First-principles data

According to r2SCAN+rVV10, one H2O molecule in non-crystalline La2Si2O7 (at one cell's bottleneck, in a ring of 3 La, 1 Si and 4 O atoms, centred 1.66 Å from the nearest atom of the undisturbed glass, closest contact H to O 1.40 Å, at the transition state) (remark: a learned potential made the glass; bonds of the glass change; for the intact gas, which may also react with the glass) has a harmonic wavenumber of the guest with the glass held still (7th highest mode) of 460 cm-1 and a harmonic wavenumber of the guest with the glass held still (8th highest mode) of 400 cm-1. According to PBEsol on r2SCAN+rVV10 geometries, a shorted Hf0.5Zr0.5O2 FeCAP (Pca21 phase, (001) orientation) with RuAl(110) on both sides (8 cation planes thick, ordered alloy, CsCl-type RuAl strained to fit the film, abrupt single-domain model, polarization counted from cubic fluorite, with 1/2 O added and 1/2 H added for each outermost cation at its top interface, polarized away from the top interface) (remark: the same calculation in HSE06 missed its lab check) has an electron barrier (interface that the polarization points away from) of 1.38 eV, an electron barrier (interface that the polarization points toward) of 1.47 eV, a hole barrier (interface that the polarization points away from) of 2.66 eV and a hole barrier (interface that the polarization points toward) of 2.57 eV. At the r2SCAN+rVV10//rev-vdW-DF2 level, CH3 on the Co/Si-terminated (100) surface of CoSi at an initial CO coverage of 3.4 nm⁻² (periodic surface cell of 1.17 square nanometres) (remark: the same calculation in rev-vdW-DF2 missed its lab check on clean surfaces; the slab's lower magnetic state isn't used) shows an adsorption energy (negative if bound) of -2.45 eV and a change in adsorption energy from the clean surface (positive if weaker) of -0.18 eV. At the harmonic transition-state theory on RPBE//rev-vdW-DF2 level, the reaction SiH3Cl* → SiH3* + Cl* on Si-terminated TaSi2(10-12) precovered with 6.5 I per nm² (1.53 nm² cell) (remark: the barrier may be far too high, as the path may not begin at the reactant's lowest pose; the surface itself rearranges; the search may have missed a lower arrangement of the layer) shows a log10 of the reaction probability per collision from the gas (300 °C, if the layer doesn't block it) of -29.9. According to r2SCAN+rVV10, Mo(211) + 4.1 N/nm² (adsorbed on the bare surface) (in-plane supercell area: 0.97 nm2) (remark: a rebuilt layer, which a real surface needn't reach; from a provisional projection; r2SCAN+rVV10's magnetism here may be an artefact) has a mean ICOHP of the intact back bonds to Mo before the modification (surface Mo bonded to 1 N of the added atoms) of -2.24 eV and a mean ICOHP of the intact back bonds to Mo after the modification (surface Mo bonded to 1 N of the added atoms) of -1.99 eV. According to optB86b-vdW, a parallel bilayer of GaS in AbbA BccB stacking (under a vertical pressure of 8 GPa, sites lettered from the bottom, anions in capitals) (remark: not checked against measurements) has a valence band maximum relative to the vacuum above of -5.712 eV and a conduction band minimum relative to the vacuum above of -4.076 eV. According to ωB97M-V/C-PCM//B3LYP-D4, the aqueous cleavage of the Si-As bond of SiF3-AsH2 (a cluster model of arsenic-doped silicon) by F⁻ (3 further explicit waters, etchant at 1 mol/L, associative path) (remark: this method missed its lab check) has a Gibbs energy barrier at 25 °C (largest rise from the reactants or any minimum reached first) of 56.5 kJ/mol and a log10 of the Eyring rate per bond in s⁻¹ (25 °C, 1 mol/L of etchant) of 2.9. At the binary-encounter-Bethe (BEB) theory on G0W0 levels//ωB97X-D3(BJ) level, gaseous SnCl3(NH2) (name: amidotrichlorotin) (remark: this method missed its lab check) shows a peak total electron-impact ionization cross section of 16.1 Å². At the r2SCAN+rVV10 level, the etch step (*Ge)GeH3 + HCl(g) → *GeH + GeH3Cl(g) (HCl breaking the last Ge-Ge back bond) on H/Ge(111) at a coverage of one H on every top-layer Ge atom (lateral cell size: 1.25 nm²) shows a Ge-Cl distance at the transition state (a bond that the reaction forms) of 2.90 Å, a Ge-H distance at the transition state (a bond that the reaction forms) of 1.76 Å, a Cl-H distance at the transition state (a bond that the reaction breaks) of 2.05 Å, a Ge-Ge distance at the transition state (a bond that the reaction breaks) of 2.87 Å and a lower bound on the transition state's imaginary frequency of 239 cm-1. According to r2SCAN meta-GGA, silver in an interstitial position in FeSi-type RuSi [P2_13] (remark: the guest may have taken a host atom's site) has a distance from the Ag atom to its nearest neighbour, Si (charge +1) of 2.28 Å. At the r2SCAN+rVV10 with HSE06 band edges + a hydrogenic model with r2SCAN's band mass level, interstitial Na in Al4Sb3As [P-43m] (an ordered alloy) (remark: a lower state may be missing; spin-orbit coupling matters here, and is left out) shows a transition level above valence band (+1/0) of 1.40 eV and a transition level below conduction band (+1/0) of 0.02 eV. At the r2SCAN+rVV10 level, the reaction ZnEt2 → ZnEt* + Et* (dissociative adsorption) on bare Cu(110) (1.08 nm² cell) (remark: this method missed its lab check on barriers) shows an activation barrier (from the adsorbed state) of 0.17 eV, a transition-state energy (relative to the separated reactants) of -1.86 eV and a reverse barrier of 0.28 eV. At the transition-state theory on HSE06-D3(BJ)//r2SCAN+rVV10 level, the etch step Br2(g) → Br (on a further Si) + Br (on a further Si), with the surface's Si-Si parted, and Si-H formed (the first reaction of Br2 near the Si-Si back bond of (*Si)SiBr3; once the site has reacted with 2 HBr) on (2×1)-reconstructed Si(100) surface with each dimer atom capped by a single H (lateral cell size: 1.18 nm²) (remark: r2SCAN+rVV10 missed its lab check on barriers; another bond may react more easily; its electronic state is in doubt) shows a log10 of the rate of crossing the barrier in s⁻¹ (from the gas at 1 Torr, per free site, 25 °C) of -12.6, a log10 of the rate of crossing the barrier in s⁻¹ (from the gas at 1 Torr, per free site, 250 °C) of -6.6, a log10 of the rate of crossing the barrier in s⁻¹ (from the gas at 1 Torr, per free site, 600 °C) of -3.3, a log10 of the rate constant of crossing the barrier in s⁻¹ (from the adsorbed state, 25 °C) of -9.2, a log10 of the rate constant of crossing the barrier in s⁻¹ (from the adsorbed state, 250 °C) of -0.3 and a log10 of the rate constant of crossing the barrier in s⁻¹ (from the adsorbed state, 600 °C) of 4.4. At the G0W0@ωB97X-D3(BJ)//ωB97X-D3(BJ) level, gaseous NiH(dmamp) (name: (1-dimethylamino-2-methyl-2-propoxo)hydridonickel) (remark: not checked against measurements) shows a binding energy of occupied level 19 (counted from the highest, with levels of like energy grouped) of 12.9 eV, a binding energy of occupied level 20 (counted from the highest, with levels of like energy grouped) of 12.9 eV, a binding energy of occupied level 21 (counted from the highest, with levels of like energy grouped) of 13.0 eV, a binding energy of occupied level 22 (counted from the highest, with levels of like energy grouped) of 13.4 eV, a binding energy of occupied level 23 (counted from the highest, with levels of like energy grouped) of 13.4 eV and a binding energy of occupied level 24 (counted from the highest, with levels of like energy grouped) of 13.8 eV. At the r2SCAN+rVV10//rev-vdW-DF2 level, the splitting of adsorbed cyclo[CH(SiCl)CHCHCHCH] into surface-bound cyclopentadienyl and SiCl on the silicon-terminated (210) face of HfSi (lattice constants b < c < a) (remark: not checked against measurements) shows a reaction energy (each species adsorbed separately) of -0.17 eV. According to r2SCAN with HSE06 band edges, substitutional molybdenum on the gallium site in luzonite Ga0.75Al0.25As (ordered alloy, chemical potentials referenced to the elemental phases) (remark: not checked against measurements) has a formation energy with Fermi level in mid gap of 2.68 eV and a most stable charge with Fermi level in mid gap of 1 e. According to PBE0-D3(BJ)//ωB97X-D3(BJ), the reaction of RhCl3 with PH3 to form Rh(PH2)Cl2 and HCl in the gas phase (remark: the same calculation in ωB97M-V missed its lab check on activation energies; a ground state's spin is unsure) has an activation enthalpy at 298 K (from separated reactants, triplet path) of -85.0 kJ/mol. At the r2SCAN meta-GGA level, an oxygen vacancy neighboring substitutional calcium on the zirconium site in monoclinic ZrO2 (charge state -2, at the O site coordinated by 3 Zr at 2.05–2.16 Å) (remark: such values missed their lab check) shows an initial-state O 1s binding-energy shift from the perfect crystal (one atom 2.3 Å from the defect's centre) of -0.63 eV, an initial-state O 1s binding-energy shift from the perfect crystal (one atom 2.4 Å from the defect's centre, the lower in value of 2 sorts there) of -0.79 eV, an initial-state O 1s binding-energy shift from the perfect crystal (one atom 2.4 Å from the defect's centre, the higher in value of 2 sorts there) of -0.70 eV, an initial-state O 1s binding-energy shift from the perfect crystal (one atom 2.7 Å from the defect's centre) of -0.76 eV, an initial-state O 1s binding-energy shift from the perfect crystal (one atom 2.9 Å from the defect's centre) of -0.70 eV and an initial-state O 1s binding-energy shift from the perfect crystal (one atom 3.1 Å from the defect's centre) of -0.21 eV. According to optB86b-vdW, an antiparallel bilayer of CdI2-type ZnBr2 on PtSe2 in AbC AcB stacking (sites lettered from the bottom, anions in capitals, strained to a common lattice) (remark: not checked against measurements; sensitive to the choice of valence shells) has an interlayer spacing between the facing atomic planes of 3.155 Å. According to r2SCAN ΔSCF on r2SCAN+rVV10 geometries, a C atom (in C4H12NSi; bonded to 3 H and N; one of 2 alike) of reacted SiMe3(NMe2) (split into C4H12NSi (on C and Si) and CH3 (on Si)) on clean 4H-SiC (11-20) (coverage 0.93 × 10¹⁴ cm⁻²) (remark: its lab check passed, but had no case like this; other products may be lower) has a core-level C 1s binding energy (from the vacuum level of the adsorbate-free surface, calibrated to one measured line) of 291.17 eV, a core-level C 1s binding-energy shift (relative to the substrate's own line) of 3.36 eV, an initial-state part of the C 1s shift (relative to the substrate's own line) of 1.92 eV and a final-state (screening) part of the C 1s shift (relative to the substrate's own line) of 1.44 eV. According to DD-PBE0 on HSE06 geometries, S on N's site in wurtzite AlN [P63mc] (charge 0, spin 1/2, about Cs symmetry, nucleus: S with 4 Al at 2.21 to 2.31 Å, part of the defect, 2.31 Å from the atom with the most spin) has a quadrupole coupling eQVzz/h of ³³S of 1.56 MHz and a net spin on the atom (in its Voronoi cell) of 0.001 electrons. According to BEEF-vdW on rescaled rev-vdW-DF2 geometries, one gallium atom incorporated on the silicon sublattice of Ti5Si3 at 2.6 Å below the Si/Ti-terminated (0001) face (remark: the same calculation in rev-vdW-DF2 missed its lab check on pure metals) has a substitution energy (Ga taken from gaseous GaH3 minus 3/2 H2, Si returned to solid Si) of -0.46 eV and a segregation energy (from the like site 5.1 Å deep, negative if this site is favored) of -0.04 eV. At the DD-PBE0 on HSE06 geometries level, hydrogen in an interstitial position neighboring substitutional lithium on the gallium site in alpha-GaN (charge +1, spin 1, about Cs symmetry, nucleus: N with 4 Ga at 1.94 to 1.96 Å, 3.0 Å from the atom with the most spin, mean of 2 alike) shows an isotropic ¹⁴N hyperfine coupling a of 1.48 MHz, an axial ¹⁴N hyperfine coupling b (A∥ = a + 2b) of 1.82 MHz, a quadrupole coupling eQVzz/h of ¹⁴N of 0.43 MHz and a net spin on the atom (in its Voronoi cell) of 0.065 electrons. At the r2SCAN meta-GGA level, nitrogen on the boron site neighboring substitutional beryllium on the boron site in hexagonal BN (using measured cell parameters, net charge +1) (remark: such values missed their lab check) shows an initial-state N 1s binding-energy shift from the perfect crystal (one atom 4.0 Å from the defect's centre) of 0.30 eV.